Computed values

crystal; space group; method; mixing enthalpy with respect to P4/nmm LuOBiS2 and P4/nmm LaOBiS2 [meV atom⁻¹]
tetragonal LaLu3O4Bi4S8; I4mm, #107; rev-vdW-DF2; 5.359